First-principles data

HSE06 run on Cu4SiGe (space group Imma) (remark: doubtful: it includes the strain energy of another functional's geometry) finished: formation energy referenced to the P4/nmm phases of Cu2Ge and Cu2Si = 4.819 meV/atom